Simulation summary

The reaction Si-C + CH3OH → Si-OCH3 + H-C of one molecule with one Si-C bond in hydrogenated amorphous silicon carbonitride (SiCN:H) with 39% H (modelled as Si36N22C28H54) (at one 1.9 Å bond picked as typical, with the attacked Si bonded to 1 N and 3 C, and the leaving C to 1 H and 3 Si at angles of 104°, 110° and 121° to the bond, with the molecule beside it, before it reacts) was studied in r²SCAN+rVV10 (remark: the glass is a bond-switching model), where its Bader charge of the attacked Si equals 2.82 e, its Bader charge of the leaving C equals -2.12 e, its Bader charge of the molecule's O equals -1.17 e and its Bader charge of the transferred H equals 0.60 e.
The reaction Si-O + NH3 → Si-NH2 + H-O of one molecule with one Si-O bond in Si$_{27}$C$_{18}$O$_{45}$H$_{54}$ supercell representing low-k OSG (SiCOH) with 2 terminal methyls per 3 Si (product structure for one 1.63 Å bond taken as typical, between an attacked Si with 3 O and 1 C nearest neighbours and a leaving O with 2 Si at 148° to the bond) was studied in r²SCAN+rVV10 (remark: the glass is a bond-switching model), where its Bader charge of the attacked Si equals 3.13 e, its Bader charge of the leaving O equals -1.49 e, its Bader charge of the molecule's N equals -1.64 e and its Bader charge of the transferred H equals 0.67 e.